Calculated properties

GGA-PBEsol run on PtCoSi4 (R-3m), (11-20) surface, 3.9 Å film finished: near-Fermi-level density of states (DOS, window half-width ≈ 0.2 eV) = 0.425 states/eV per atom
CHGNet 0.3.0 (machine-learned potential) run on cobalt nickel arsenide CoNiAs₂ (Pnnm), (001) slab, film thickness 9.1 Å finished: surface energy per unit area = 0.81 J m-2